DFT results

Formula & System & Functional & Remark & Result \\
\hline
gaseous SnF(NH2)2 & name: diamidofluorotin & PBE0-D3(BJ)//ωB97X-D3(BJ) & not checked against measurements & vertical ionization energy 8.36 eV; adiabatic ionization energy (AIE) 7.60 eV; electron affinity at the fixed neutral geometry 1.76 eV; electron affinity E(optimized neutral) − E(optimized anion) 2.43 eV; anion vertical electron detachment energy (VEDE) 3.05 eV \\
gaseous WH2 & name: tungsten dihydride & ωB97M-V//ωB97X-D3(BJ) & not checked against measurements & vertical ionization energy 8.28 eV; adiabatic ionization energy (rearranged cation) 8.31 eV; electron affinity E(optimized neutral) − E(optimized anion) 0.74 eV; anion vertical electron detachment energy (VEDE) 1.74 eV \\
gaseous SnF(OH)3 & name: fluorotrihydroxotin & ωB97M-V//ωB97X-D3(BJ) & not checked against measurements & vertical ionization energy 12.12 eV; adiabatic ionization energy (AIE) 11.09 eV; electron affinity at the fixed neutral geometry 0.38 eV; electron affinity E(optimized neutral) − E(optimized anion) 1.39 eV; anion vertical electron detachment energy (VEDE) 3.12 eV \\
gaseous ZnEt(SMe) & name: ethyl(methanethiolato)zinc & CCSD(T)//ωB97X-D3(BJ) & not checked against measurements & vertical ionization energy 8.70 eV; adiabatic ionization energy (AIE) 8.53 eV; electron affinity E(optimized neutral) − E(optimized anion) 0.02 eV; anion vertical electron detachment energy (VEDE) 0.97 eV \\
gaseous SiMe2(SH) & name: dimethyl(sulfanyl)silicon & B2GP-PLYP-D3(BJ)//ωB97X-D3(BJ) & not checked against measurements & vertical ionization energy 7.33 eV; adiabatic ionization energy (AIE) 6.24 eV; electron affinity at the fixed neutral geometry 0.56 eV; electron affinity E(optimized neutral) − E(optimized anion) 1.32 eV; anion vertical electron detachment energy (VEDE) 2.04 eV \\
gaseous As(SH)3 & name: tris(sulfanyl)arsine & r²SCAN-D4//ωB97X-D3(BJ) & not checked against measurements & vertical ionization energy 8.61 eV; adiabatic ionization energy (AIE) 8.53 eV; electron affinity E(optimized neutral) − E(optimized anion) 1.10 eV; anion vertical electron detachment energy (VEDE) 2.51 eV \\
gaseous F3NO & name: trifluoramine oxide & r²SCAN-D4//ωB97X-D3(BJ) & not checked against measurements & vertical ionization energy 13.95 eV; adiabatic ionisation energy (cation relaxes to weakly associated fragments) 12.71 eV; electron affinity E(optimized neutral) − E(optimized anion) 3.12 eV; anion vertical electron detachment energy (VEDE) 5.16 eV \\
gaseous Ru(CO)4(thf) & name: tetracarbonyl(tetrahydrofuran)ruthenium & PBE0-D3(BJ)//ωB97X-D3(BJ) & not checked against measurements & vertical ionization energy 7.63 eV; adiabatic ionization energy (AIE) 6.65 eV; electron affinity at the fixed neutral geometry 0.37 eV; adiabatic EA (anion relaxes to weakly associated fragments) 1.62 eV; vertical detachment energy of the anion (weakly bound fragments) 2.66 eV \\
gaseous FeI(CO)3 & name: tricarbonyliodoiron & B2GP-PLYP-D3(BJ)//ωB97X-D3(BJ) & not checked against measurements; a ground state's spin is unsure & vertical ionization energy 8.91 eV; adiabatic ionization energy (AIE) 8.51 eV \\
gaseous AlMe(OH)2 & name: dihydroxo(methyl)aluminium & B2GP-PLYP-D3(BJ)//ωB97X-D3(BJ) & not checked against measurements & vertical ionization energy 10.91 eV; adiabatic ionization energy (AIE) 9.65 eV \\
gaseous AsCl2(SH) & name: dichloro(sulfanyl)arsine & PBE0-D3(BJ)//ωB97X-D3(BJ) & not checked against measurements & vertical ionization energy 9.85 eV; adiabatic ionization energy (AIE) 9.57 eV; electron affinity E(optimized neutral) − E(optimized anion) 1.87 eV; anion vertical electron detachment energy (VEDE) 3.35 eV \\
gaseous GaMeI2 & name: diiodo(methyl)gallium & B2GP-PLYP-D3(BJ)//ωB97X-D3(BJ) & - & vertical ionization energy 9.28 eV \\
gaseous 4-MeC6H4NH2 & name: 4-methylaniline & B2GP-PLYP-D3(BJ)//ωB97X-D3(BJ) & - & vertical ionization energy 7.71 eV; adiabatic ionization energy (AIE) 7.38 eV \\
gaseous Si(SiH3)Cl2 & name: dichloro(silyl)silicon & ωB97M-V//ωB97X-D3(BJ) & not checked against measurements & vertical ionization energy 8.12 eV; electron affinity at the fixed neutral geometry 1.69 eV; electron affinity E(optimized neutral) − E(optimized anion) 2.55 eV; anion vertical electron detachment energy (VEDE) 3.12 eV \\
gaseous Ru(dmae) & name: (2-dimethylaminoethoxo)ruthenium & r²SCAN-D4//ωB97X-D3(BJ) & not checked against measurements; a ground state's spin is unsure & vertical ionization energy 5.67 eV; adiabatic ionization energy (AIE) 5.61 eV; electron affinity E(optimized neutral) − E(optimized anion) 0.61 eV \\
gaseous GeMe2Cl2 & name: dichlorodimethylgermane & r²SCAN-D4//ωB97X-D3(BJ) & not checked against measurements & vertical ionization energy 10.07 eV; adiabatic ionization energy (AIE) 9.79 eV; electron affinity E(optimized neutral) − E(optimized anion) 0.76 eV; anion vertical electron detachment energy (VEDE) 2.65 eV \\